First-principles data

crystal  space group  system  functional  remark  result
C12H12O4  C2/m  P = 4.5 GPa  rVV10  -  calculated min. direct gap 4.058 eV
Rb2Te5  C2/m  -  HSE  -  calculated min. direct gap 1.342 eV
In4Te2SeS  R3m  (0001) biaxial strain, ε = +1.5%  HSE06+D3  -  calculated min. direct gap 0.755 eV; ΔE vs. the undeformed cell 3.379 meV atom⁻¹; avg. in-plane stress (+ = tension) 1.033 GPa
Pb2LaBiO6  C2/m  using the Ba2LaBiO6 cell parameters  r2SCANh  -  calculated min. direct gap 2.528 eV
CaCdPH  P63mc  -  RS-DDH  -  calculated min. direct gap 2.213 eV
BaSc2Te4O12  P-1  -2.4% axial strain in the [100] direction  sX-LDA  -  calculated min. direct gap 4.611 eV; median of the energy distribution of optical transitions 8.509 eV
C5H5NTe3  P-1  P = 1.5 GPa  HSE06+D3(BJ)  -  calculated min. direct gap 0.788 eV
Mg3Sn2S2Te3  R3m  -  r2SCAN+rVV10  doubtful: the gap is so narrow that the bands may be crossed or inverted  calculated min. direct gap 0.913 eV
TiMo2S3Se3  Cm  -  HISS+SOC  -  calculated min. direct gap 0.759 eV
BaSiO3  P212121  -1.2% biaxial strain in the (001) plane  SCAN0  -  calculated min. direct gap 7.585 eV; median of the energy distribution of optical transitions 14.41 eV
CdZrSi2O7  C2  -  QSGW  -  calculated min. direct gap 7.357 eV; median of the energy distribution of optical transitions 14.16 eV
InGaAlP3  P3m1  using the InGaAlAs3 cell parameters  WC  -  calculated min. direct gap 0.493 eV